DFT results

Ta3Nb3AsP5 [Cm], V_Ta^0 defect (site 1 of 3), 36-atom host supercell by HSE (remark: doubtful: a hybrid seldom loses a moment, so this one has probably kept a false state from its start) => theoretical HOMO-LUMO energy gap ΔE_HL 0.000 eV, net magnetic moment of the simulation cell (spin only) 0.000 Bohr magnetons, highest spin magnetic moment among all atomic sites 0.001 Bohr magnetons
MgZn3S3Te [P3m1] by DFT-LDA => theoretical HOMO-LUMO energy gap ΔE_HL 0.196 eV
cubic antiperovskite Ca3GeO [Pm-3m], Zr_Ca defect, on 1 of 21 sublattice sites by r2SCAN+rVV10 => theoretical HOMO-LUMO energy gap ΔE_HL 0.000 eV
rutile plumbic oxide, Br_O defect, on 1 of 16 sublattice sites by HSE => theoretical HOMO-LUMO energy gap ΔE_HL 0.000 eV
Ti4AlN3 MAX phase by optPBE-vdW => theoretical HOMO-LUMO energy gap ΔE_HL 0.000 eV
Cd3Hg3S5Te [P3m1], Al substituting for Hg (site 3 of 3), 1 in 9 by PBEsol+D3(BJ) => theoretical HOMO-LUMO energy gap ΔE_HL 0.000 eV
LiAlMo2O8 (lithium aluminum molybdate) [P-1], vanadium dopant on a Mo site (site 1 of 2), on 1 of 8 sublattice sites by r2SCAN0 => theoretical HOMO-LUMO energy gap ΔE_HL 3.807 eV, net magnetic moment of the simulation cell (spin only) 1 Bohr magnetons, highest spin magnetic moment among all atomic sites 0.814 Bohr magnetons
RbKSe5 [Cm], V_Rb^0 defect, 28-atom host supercell by HSE (remark: doubtful: a missing or small moment may come from starting with too little spin, or none) => theoretical HOMO-LUMO energy gap ΔE_HL 0.000 eV
HP-Bi2O3 [P31c], Si substituting for Bi (3-fold site), 1 in 16 by HSE => theoretical HOMO-LUMO energy gap ΔE_HL 0.000 eV
CdSnSe2 [P-1], V_Sn^0 defect (site 2 of 2), 24-atom host supercell by DFT-LDA => theoretical HOMO-LUMO energy gap ΔE_HL 0.000 eV
chalcopyrite copper gallium ditelluride, Se_Cu defect, on 1 of 16 sublattice sites by DFT-LDA => theoretical HOMO-LUMO energy gap ΔE_HL 0.031 eV
Cs2PdHgBr6 [I4/mmm], S_Br defect (next to 1 Pd), on 1 of 24 sublattice sites by GGA-PBEsol => theoretical HOMO-LUMO energy gap ΔE_HL 0.073 eV
In6AlAs4Sb3 [R3m] by HSE => theoretical HOMO-LUMO energy gap ΔE_HL 0.040 eV
Sb3Te2S [P-3m1], P_Sb defect (site 2 of 3), on 1 of 18 sublattice sites by HISS (remark: doubtful: the k-points may have missed a band edge, or a crossing of bands) => theoretical HOMO-LUMO energy gap ΔE_HL 0.158 eV
CuGa3As2Se2 [P-4m2], S_As defect, on 1 of 8 sublattice sites by r²SCAN => theoretical HOMO-LUMO energy gap ΔE_HL 0.000 eV
Al3N2P [Cm], V_N^0 defect (site 1 of 4), 36-atom host supercell by HSE (remark: doubtful: the run may have ended in a false, metastable or unconverged electronic or spin state) => theoretical HOMO-LUMO energy gap ΔE_HL 0.000 eV, net magnetic moment of the simulation cell (spin only) 0.000 Bohr magnetons, highest spin magnetic moment among all atomic sites 0.000 Bohr magnetons
ordered InP0.6As0.2Sb0.2 [Cm], V_P^0 defect (site 3 of 3), 30-atom host supercell by GGA-PBEsol => theoretical HOMO-LUMO energy gap ΔE_HL 0.000 eV
Sc2MnTeO8 [Cmmm], V_Sc^0 defect, 24-atom host supercell by DD-PBE0 => theoretical HOMO-LUMO energy gap ΔE_HL 0.956 eV, net magnetic moment of the simulation cell (spin only) 3 Bohr magnetons, highest spin magnetic moment among all atomic sites 2.416 Bohr magnetons
Cd6Zn2Se5Te3 [P3m1], Sb substituting for Se (site 2 of 5), 1 in 15 by AM05 => theoretical HOMO-LUMO energy gap ΔE_HL 0.000 eV
Li3NbO4 (trilithium niobate) [P2/c], Pb_Li defect (site 2 of 3), on 1 of 12 sublattice sites by DFT-LDA => theoretical HOMO-LUMO energy gap ΔE_HL 0.219 eV
SnSb2Te4 [R-3m] by rVV10 => theoretical HOMO-LUMO energy gap ΔE_HL 0.109 eV
ordered Sn0.375Ge0.25Si0.375 [Pmm2], Si_Sn^0 defect (site 2 of 3), 32-atom host supercell by HSE => theoretical HOMO-LUMO energy gap ΔE_HL 0.161 eV
Ga5AlAs2Sb4 [Pmm2], Cu_i^0 defect, 24-atom host supercell by WC => theoretical HOMO-LUMO energy gap ΔE_HL 0.000 eV
MoOCl3 [C2], neutral O vacancy, 30-atom cell by HSE => theoretical HOMO-LUMO energy gap ΔE_HL 1.249 eV, net magnetic moment of the simulation cell (spin only) 8 Bohr magnetons, highest spin magnetic moment among all atomic sites 1.330 Bohr magnetons
tetragonal SrHfO3 [I4/mcm], Ir substituting for Hf, 1 in 8 by HISS => theoretical HOMO-LUMO energy gap ΔE_HL 2.640 eV, net magnetic moment of the simulation cell (spin only) 1 Bohr magnetons, highest spin magnetic moment among all atomic sites 0.625 Bohr magnetons
Ge8S3SeTe4 [P1], Al substituting for Ge (site 2 of 8), 1 in 16 by HSE => theoretical HOMO-LUMO energy gap ΔE_HL 0.000 eV
kesterite Cu2ZnGeTe4, Pt_Cu defect (site 2 of 2), on 1 of 8 sublattice sites by MS0 => theoretical HOMO-LUMO energy gap ΔE_HL 0.000 eV
Sn4PtS2Se8 [P3m1], neutral Sn-on-S antisite (next to 3 Pt), 45-atom cell by HSE => theoretical HOMO-LUMO energy gap ΔE_HL 0.000 eV
Ga2SeS, neutral Se-on-Ga antisite (next to 1 Ga, 1 S and 2 Se) in a sheet, 32-atom cell by HSE => theoretical HOMO-LUMO energy gap ΔE_HL 1.083 eV, net magnetic moment of the simulation cell (spin only) 1 Bohr magnetons, highest spin magnetic moment among all atomic sites 0.403 Bohr magnetons
Ba2ZnBi2 [Cmc2_1], Se_Bi defect (8-fold site), on 1 of 12 sublattice sites by GGA-PBEsol => theoretical HOMO-LUMO energy gap ΔE_HL 0.000 eV
In2PAs [P3m1] by OFR2 => theoretical HOMO-LUMO energy gap ΔE_HL 0.172 eV
In3As2Sb [Cmc2_1], Pb_In defect (site 3 of 3), 8.33% Pb doping by HSE => theoretical HOMO-LUMO energy gap ΔE_HL 0.000 eV